First-principles data

isolated neutral Sc–La atom pair, lowest-energy electronic solution found, interaction potential in units of the bare nucleus–nucleus Coulomb energy / scalar-relativistic r²SCAN (remark: not checked against measurements; r2SCAN's free La atom has a configuration that isn't the lowest in CCSD(T)) / screening function at r = 1 Å 0.00978 / screening function at r = 1.1 Å 0.00701 / screening function at r = 1.2 Å 0.00509 / screening function at r = 1.3 Å 0.00368 / screening function at r = 1.4 Å 0.00263 / screening function at r = 1.5 Å 0.00185
an isolated pair of neutral Si and Sc atoms, lowest electronic state found, spin-unrestricted / scalar-relativistic r²SCAN / ⟨S²⟩ at 1.6 Å 0.76 / ⟨S²⟩ at 1.8 Å 0.76 / ⟨S²⟩ at 2 Å 0.77 / ⟨S²⟩ at 2.2 Å 1.17
Al vacancy on Al/Cu-terminated θ-CuAl2(101), surface atoms displaced to the lowest-energy structure found in the as-cut cell / PBEsol (remark: the same calculation in r2SCAN missed its lab check on pure metals' adatoms; its lowest form is Al vacancy plus Al on Cu's site plus Cu on Al's site; this form of the face wouldn't be stable in equilibrium; the path runs obliquely to this direction) / diffusion barrier E_m along [-1-11] 0.69 eV / ΔE_mig (∥ [-1-11], relative to lowest metastable state on path) 0.47 eV / migration barrier across [-1-11] 0.69 eV / hopping barrier across [-1-11] measured from the deepest metastable state on the hop path 0.47 eV
zinc-blende BP, magnesium incorporated on the boron sublattice, 1×10²⁰ cm⁻³ of defects in the -1 charge state, neglecting phonon-carrier scattering / r²SCAN + T-matrix and Boltzmann transport (remark: this method missed its lab check on dopants that give free carriers) / lattice contribution to thermal conductivity at 300 K including boundary scattering with L_b = 20 nm 25.4 W/(m K) / lattice contribution to thermal conductivity at 300 K including boundary scattering with L_b = 100 nm 53.6 W/(m K) / lattice contribution to thermal conductivity at 300 K including boundary scattering with L_b = 1000 nm 90.5 W/(m K)
a-In–Ga–Zn–O with cation ratio In:Ga:Zn = 10:1:1, O atom (bonded to 3 In; 2.32 Å from the defect) at interstitial H (charge -1; as a hydroxyl; nearest metals In at 2.6 Å, Ga at 2.6 Å, Ga at 2.8 Å, In at 2.8 Å and In at 3.1 Å) / LAK on r²SCAN geometries (remark: such values missed their lab check; a learned potential made the glass; it may ionize in a larger cell; metals trap two of the electrons, and in HSE06 such forms are almost never as stable as charge +1; includes a lasting rearrangement of the glass; the sign means little, as η is near 1) / C_Q (e²qQ/h) of ¹⁷O -3.73 MHz
reaction cyclo[CCCHCHCH]* → CHCHCHCC* on Mo/N-terminated β-Mo2N(001) / harmonic transition-state theory on RPBE//rev-vdW-DF2 / log10 of the forward rate coefficient in s⁻¹ at 200 °C 0.5 / log10 of the forward rate coefficient in s⁻¹ at 300 °C 2.7 / log10 of the forward rate coefficient in s⁻¹ at 400 °C 4.3 / log10 of the reverse rate constant in s⁻¹ at 300 °C 3.1
La-doped wurtzite AlN with La on 16.7% of cation sites, σ = 0, single SQS configuration, Al₄₀La₈N₄₈ / r²SCAN (remark: not checked against measurements) / cell length a 3.251 Å / unit-cell edge c 5.200 Å
gaseous Pd(allyl)H, name: (allyl)hydridopalladium / binary-encounter-Bethe (BEB) theory on Hartree-Fock orbitals with an ωB97M-V threshold (remark: not checked against measurements; Hartree-Fock's electronic state may differ from DFT's) / total EI cross section (70 eV) 13.0 Å² / total EI cross section (100 eV) 12.8 Å² / total EI cross section (200 eV) 10.4 Å² / total EI cross section (500 eV) 6.28 Å² / total EI cross section (1000 eV) 3.85 Å²
4H-CSi, complex of chlorine incorporated on the carbon sublattice and hydrogen at an interstitial site, 4H polytype, charge +1, spin 1/2, on the quasi-cubic site of C, about C1 symmetry, nucleus: Cl with 4 Si at 2.21 to 2.51 Å, part of the defect, 2.51 Å from the atom with the most spin / DD-PBE0 on HSE06 geometries / Voronoi atomic spin population ρ 0.023 electrons
gas-phase reaction TaCl4(acac) → TaCl3(acac) + Cl, acac: acetylacetonato / a collision-limit estimate on r²SCAN-D4//PBE0-D3(BJ) (remark: not checked against measurements) / common logarithm of an upper bound on the high-pressure-limit rate constant in s⁻¹ at 200 °C -22.2 / common logarithm of an upper bound on the high-pressure-limit rate constant in s⁻¹ at 300 °C -15.3 / common logarithm of an upper bound on the high-pressure-limit rate constant in s⁻¹ at 400 °C -10.5
gaseous Fe(CO)3(OH2), name: aquatricarbonyliron / ωB97M-V//ωB97X-D3(BJ) (remark: not checked against measurements; a ground state's spin is unsure) / adiabatic ionization energy (AIE) 6.08 eV
product complex of the gas-phase ligand exchange Cu(P(CH3)3)(acac) + AlH3 → CuH(P(CH3)3) + AlH2(acac), singlet; acac: acetylacetonate / ωB97X-D3(BJ) / entropy relative to the separated reactants at 298 K and 1 bar -157.1 J/(mol K) / internuclear distance R(Cu–Al) of the additional bond between the two reactant fragments 2.40 Å / Cu-Al MBO (additional reactant–reactant bond) 0.41 / internuclear distance R(Cu–H) of the additional bond between the two reactant fragments 1.66 Å / Cu-H MBO (additional reactant–reactant bond) 0.39 / Hirshfeld charge of the first reactant fragment 0.30 e